First-principles data

formula	space group	case	functional	fraction of the mode's kinetic energy localized on the defect's N atom	fraction of the mode's kinetic energy on one N atom 1.32 Å from the defect N atom	polar angle θ of the displacement relative to c (defect N) [degrees]
wurtzite GaN	P63mc	Fe on Ga's site next to interstitial N, charge 0, Cs symmetry, local vibrational mode: the highest of 4, mainly a stretch of N-N	r2SCAN meta-GGA	0.56	0.42	20